{"compound": "p(2×2)-reconstructed Si(100) slab (initially adsorbate-free, tilted dimers) with H added at a surface density of 3.4 nm⁻²", "system": "recoil ejection of H from the surface, PKA: outermost H with 1 H–Si bond to the surface, direction: outward normal, cell: 1.18 nm², temperature: 0 K", "method": "r2SCAN molecular dynamics", "remark": "not checked against measurements", "estimated outward kinetic energy E_k retained by the hydrogen atom after ejection by a recoil of 3.7 eV [eV]": 0.09, "estimated outward kinetic energy E_k retained by the hydrogen atom after ejection by a recoil of 5.2 eV [eV]": 1.64}